{"compound": "KAl(SO4)2", "space_group": "C2/m", "method": "r2SCAN shifted to the HSE06 gap", "refractive index n (λ → ∞)": 1.55, "electronic dielectric constant": 2.41, "589 nm refractive index": 1.56, "double refraction at long wavelengths": 0.020, "birefringence Δn at 589 nm": 0.020, "Abbe number (νd)": 92, "observed": "KAl(SO4)2 (P321): refractive index 1.545 (at 589 nm, only one index listed)"}
{"compound": "SrLa2F8", "space_group": "Cm, #8", "method": "DFT (r2SCAN)", "electron effective mass mn* (density of states) [m_e]": 49, "conduction band effective density of states Nc at room temperature [cm⁻³]": 8.6e+21, "E_CB2 − E_CB1 [eV]": 0.00, "hole effective mass mh* [m_e]": 2.9, "density of states effective mass of holes [m_e]": 6.8, "Nv at room temperature [cm⁻³]": 4.4e+20}
{"compound": "Y5GaBi2", "space_group": "Pbam, #55", "method": "r2SCAN+rVV10", "saturation magnetisation μ_0M_s [T]": 0.15, "P(EF) [%]": -1}
{"compound": "CsCdCo2Br8", "space_group": "R-3, #148", "method": "hybrid DFT (HSE06)", "theoretical VBM–CBM gap [eV]": 0.18}
{"compound": "Ga4GeSb2Se", "space_group": "I-42m, #121", "method": "r2SCAN+rVV10", "electron effective mass mn* (density of states) [m_e]": 0.082, "conduction band effective density of states Nc at room temperature [cm⁻³]": 5.9e+17, "E_CB2 − E_CB1 [eV]": 0.99, "hole effective mass mh* [m_e]": 0.34, "density of states effective mass of holes [m_e]": 0.99, "Nv at room temperature [cm⁻³]": 2.5e+19}
{"compound": "Ra2ZnBi2", "space_group": "Ibam, #72", "method": "r2SCAN shifted to the HSE06 gap+SOC", "refractive index n (λ → ∞)": 4.35, "electronic dielectric constant": 18.9, "589 nm refractive index": 3.49, "double refraction at long wavelengths": 0.502, "birefringence Δn at 589 nm": 0.624, "direct-transition absorption onset at α = 1 × 10⁴ cm⁻¹ [eV]": 0.26}
{"compound": "Nd3BiO4Cl4", "space_group": "Pmm2, #25", "method": "DFT (r2SCAN)", "average electron effective mass [m_e]": 0.95}
{"compound": "C11H15Cl6NO3", "space_group": "P21, #4", "method": "r2SCAN+rVV10", "C 2p orbital occupancy per atom": 2.6, "centroid of the occupied C 2p PDOS (E_VBM = 0) [eV]": -4.71, "H 1s orbital occupancy per atom": 0.7, "centroid of the occupied H 1s PDOS (E_VBM = 0) [eV]": -4.88, "O 2p orbital occupancy per atom": 4.7, "centroid of the occupied O 2p PDOS (E_VBM = 0) [eV]": -3.37}
{"compound": "Li2VPN4", "space_group": "I-4, #82", "method": "r2SCAN+SOC", "spin splitting ΔEVB [meV]": 9, "conduction-band spin splitting [meV]": 0.00}
{"compound": "Cs3Pr2ErTe6", "space_group": "C2/m, #12", "method": "hybrid DFT (HSE06)", "remark": "4f levels left out", "theoretical Eg^dir [eV]": 2.44, "theoretical electronic band gap Eg with SOC included [eV]": 1.60, "theoretical smallest direct gap including spin–orbit coupling (SOC) [eV]": 2.32}
{"compound": "NiAs2O", "space_group": "P21/m, #11", "method": "DFT (r2SCAN)", "remark": "elastically unstable", "crystallographic density Dx [g/cm3]": 5.01}
{"compound": "Ag7VF12", "space_group": "R-3, #148", "method": "DFT (r2SCAN)", "V/N [Å³ per atom]": 15.0}
{"compound": "FeNi2", "space_group": "C2/m, #12", "method": "DFT (r2SCAN)", "Fe 3d contribution to N(EF) in states per eV per Fe atom": 0.56, "Ni 3d contribution to N(EF) in states per eV per Ni atom": 0.51}
{"compound": "monoclinic LaVO4", "method": "r2SCAN shifted to the HSE06 gap", "refractive index n (λ → ∞)": 2.06, "electronic dielectric constant": 4.25, "589 nm refractive index": 2.11, "double refraction at long wavelengths": 0.117, "birefringence Δn at 589 nm": 0.127, "Abbe number (νd)": 30}
{"compound": "La4Ni3Sb8", "space_group": "I-42m, #121", "method": "r2SCAN+rVV10", "ħω_p [eV]": 2.98, "root-mean-square Fermi velocity [×10⁵ m/s]": 3.96, "ρλ [×10⁻¹⁶ Ω m²]": 25.7, "smallest principal plasma frequency [eV]": 1.19, "Drude plasma energy (maximum over directions) [eV]": 3.55, "ρ × λ (best axis) [×10⁻¹⁶ Ω m²]": 18.5}
{"compound": "Sc6NiGe2", "space_group": "P-62m, #189", "method": "DFT (r2SCAN)", "Ni-site Vzz [×10²¹ V/m²]": 5.99, "quadrupole asymmetry parameter for nickel": 0.00, "modulus of the nickel nuclear quadrupole coupling e²Qq/h [MHz]": 23.4, "highest zero-field quadrupole resonance frequency of the Ni nuclei [MHz]": 11.7, "Ge-site Vzz [×10²¹ V/m²]": 4.03, "quadrupole asymmetry parameter for germanium": 0.00}